DFT results

Crystal; Space group; Case; Method; Remark; Result; experimental value
RbSCN; Cm; -; r2SCAN; -; atomic volume 24.6 Å^3/atom; -
monoclinic SnLi2S3; No. 15; -; r2SCAN; -; calculated band gap 1.81 eV; band gap 2.38 eV (monoclinic)
monoclinic SbTe2; No. 12; -; r²SCAN+rVV10; -; magnetic moment 0.00 μB per atom; -
ilmenite cadmium titanate; No. 148; -; r²SCAN+rVV10; -; formation energy from the elements -2.60 eV per atom; formation enthalpy -1186.6 kJ/mol (hexagonal, 298 K)
rhombohedral CrAlF6; No. 148; -; r²SCAN+U; -; "maximum local magnetic moment 2.41 μ_B; saturation magnetization 0.39 T; ferromagnetic stabilization energy relative to the lowest competing magnetic order 0.0 meV per magnetic atom"; -
tetragonal cobalt manganite (CoMn2O4); No. 88; -; HSE06; -; E_g (HSE06) 1.92 eV; -
orthorhombic Rh2CaB2; No. 70; -; PBE; -; magnetic moment 0.00 μB per atom; -
KAuBi; P63/mmc; -; HSE06; -; calculated band gap 0.00 eV; -
monoclinic Fe3CaO6; No. 12; -; r2SCAN; -; "ρ_calc 4.17 g/cm^3; energy relative to competing phases 116 meV per atom; cohesive energy of the solid 5.18 eV per atom"; -
cubic lithium borocarbide (LiBC); No. 216; -; r2SCAN; -; formation energy from the elements 0.17 eV per atom; -
VOF; Cm; -; r²SCAN+rVV10; -; atomic volume 10.8 Å^3/atom; -
tetragonal InRbSiSe4; No. 82; -; r2SCAN; -; magnetic moment 0.00 μB per atom; -
orthorhombic Na2MnSO4F2; No. 20; -; r2SCAN; -; calculated smallest valence-to-conduction band separation at the same k-point 4.19 eV; -
Tl2AuNbO4; Amm2; -; HSE06; -; calculated smallest valence-to-conduction band separation at the same k-point 2.37 eV; -
ScTiWReC4; P3m1; -; r2SCAN; -; magnetic moment 0.00 μB per atom; -
monoclinic Sn3Ag4Se5; No. 5; -; PBE; -; atomic volume 25.1 Å^3/atom; -
cubic PtMg; No. 198; -; PBE; -; "ρ_calc 11.04 g/cm^3; cohesive energy of the solid 4.22 eV per atom; DOS(E_F) 0.42 per eV per atom"; -
orthorhombic Sn4MnTe5; No. 31; -; r2SCAN; -; "ρ_calc 5.86 g/cm^3; energy relative to competing phases 10 meV per atom; cohesive energy of the solid 3.08 eV per atom"; -
monoclinic Sn2LiK; No. 15; non-spin-polarized; r2SCAN; -; atomic volume 33.5 Å^3/atom; -
monoclinic CrCs4SiP4; No. 10; -; r²SCAN+rVV10; -; "ρ_calc 3.78 g/cm^3; energy relative to competing phases 31 meV per atom; cohesive energy of the solid 3.15 eV per atom"; -
CsSrVO4; P3; -; PBE; -; formation energy from the elements -2.59 eV per atom; -
Y2Pt3Zn; P63/mmc; -; the RPA on formation and cohesion (on PBEsol's orbitals); -; RPA-calculated E_form -1.10 eV per atom; -
orthorhombic MoBe2ZnN4; No. 31; -; r2SCAN; -; atomic volume 9.9 Å^3/atom; -
triclinic In2Ni7Si8O26; No. 1; -; r²SCAN+U; the magnetic order is undecided; "maximum local magnetic moment 1.71 μ_B; saturation magnetization 0.16 T; ferromagnetic stabilization energy relative to the lowest competing magnetic order -1 meV per magnetic atom"; -
Cs2BaI4; I-42d; -; r2SCAN; -; calculated smallest valence-to-conduction band separation at the same k-point 4.31 eV; -
LaCu3Ru4O12; Im-3; -; r2SCAN; -; atomic volume 10.4 Å^3/atom; -
cubic IrTi6Ge; No. 210; -; r2SCAN; -; "ρ_calc 7.24 g/cm^3; energy relative to competing phases -18 meV per atom; cohesive energy of the solid 5.46 eV per atom; DOS(E_F) 0.90 per eV per atom"; -
hexagonal ZnTi2; No. 194; -; PBEsol; the magnetic order is undecided; magnetic moment 0.00 μB per atom; -
NaBaPtH5; Pmmm; -; HSE06; -; calculated band gap 1.19 eV; -
hexagonal CrSi2N4; No. 194; -; r2SCAN; -; "maximum local magnetic moment 0.95 μ_B; saturation magnetization 0.00 T; ferromagnetic stabilization energy relative to the lowest competing magnetic order -45 meV per magnetic atom"; -
YPaN3; P21/c; -; the learned potential PET-MAD, at its own relaxed structure and not DFT's; -; "equilibrium volume predicted by a machine-learned interatomic potential 13.86 Å^3/atom; ML-potential energy of formation for structures optimised with the same potential -1.803 eV per atom; machine-learned force field energy above the hull of competing phases at MLFF-optimised geometries 134 meV per atom"; -
YAc2GaO6; R-3; -; HSE06; -; calculated band gap 5.93 eV; -